First-principles data

neutral H atom interacting with a neutral Sn atom in vacuum, lowest electronic state found, relative to the separated-atom limit
functional: scalar-relativistic r²SCAN
remark: not checked against measurements
interaction energy at a separation of 0.6 Å: 67.18 eV
interaction energy at a separation of 0.7 Å: 40.97 eV
interaction energy at a separation of 0.8 Å: 25.58 eV
interaction energy at a separation of 0.9 Å: 15.62 eV
interaction energy at a separation of 1 Å: 9.003 eV
interaction energy at a separation of 1.1 Å: 4.618 eV

indium gallium zinc oxide (P2/m, monoclinic), point defect Zn_Ga, Ga and Zn ordered in rows, charge 0, spin 1/2, about Cs symmetry, nucleus: In with 6 O at 2.15 to 2.25 Å, 3.15 Å from the atom with the most spin
functional: r²SCAN on HSE06 geometries
indium-115 quadrupole coupling constant eQV_zz/h: 184 MHz
net unpaired spin inside the atomic Voronoi polyhedron: -0.002 electrons

RuAl(110) (clean surface), Br atom (bonded to Ti, and to Ru of the surface; one of 4 alike) of intact adsorbed TiBr4, surface concentration Γ = 1.00 nm⁻²
functional: PBEsol ΔSCF on r²SCAN+rVV10 geometries
remark: its lab check passed, but had no case like this; partly dissociated, with a bond stretched by over 18%; at best metastable, as a reacted form is lower
Br 3d5/2 BE (vs. E_F, one-point calibration to experiment): 68.96 eV

gaseous Ta(SiMe3)F4⁺, doublet, rearranged, cation of: tetrafluoro(trimethylsilyl)tantalum
functional: ωB97X-D3(BJ)
Hirshfeld atomic charge of Ta: 1.03 e
least positive fluorine partial atomic charge (Hirshfeld): -0.17 e
most positive stockholder (Hirshfeld) charge of any F atom: -0.10 e
Hirshfeld spin population on the Ta atom: 0.90
minimum Hirshfeld atomic spin population ρ_s(F): 0.01
maximum Hirshfeld spin population on a single F atom: 0.03